Calculated properties

According to r²SCAN+rVV10, a surface Si atom (bonded to 3 Si, and to N of the adsorbate; 1.4 Å below the adsorbate-free surface's top heavy atom) beside reacted Ta(NMe2)5 (split into C8H24FN4Ta (with F from the slab, with no bond to the surface) and C2H6N (on Si)) on Si(100)-(2×1) with the dangling bond of every dimer atom saturated by one F (surface coverage 0.85 nm⁻²) (remark: other products may be lower) has a shortest Si–Si bond of 2.38 Å, a longest Si-Si bond distance of 2.41 Å and a Si–N bond length to the adsorbate of 1.71 Å.